Computed values

Task: estimate the DFT (PBEsol) result for ScZnAlO4 (space group R3m, No. 160) (under biaxial strain of -1% in the (0001) plane).
Answer: out-of-plane strain ε⊥ for the (0001) orientation 0.858 %

Q: What does DFT-LDA give for ReMoO6 (space group P4mm, No. 99) (+3% axial strain in the [100] direction)?
A: The calculated Eg is 0.00 eV.

Q: What does PBE0 give for In2NAs (space group Pmn21, No. 31) (under biaxial strain of +2.4% in the (001) plane) (remark: doubtful: the step to a band edge, which was taken from another method's bands, may not hold here)?
A: The calculated Eg is 0.00 eV.

Q: What does PET-OMat-S (machine-learned potential) give for cubic CsSnI3 (space group Pm-3m)?
A: The speed of sound (longitudinal, polycrystalline) is 2.494 km/s, the vt (polycrystal) is 1.302 km/s and the elastic Debye temperature θD is 117.8 K.